Simulation summary

RPBE run on boundary diffusion of Ga in hcp Ru along the (10-11)[1-210] symmetric tilt boundary (remark: the same calculation in r2SCAN missed its lab check) finished: segregation energy from the Ru lattice interior, most stable bulk site as reference (negative = stable segregation) = -0.52 eV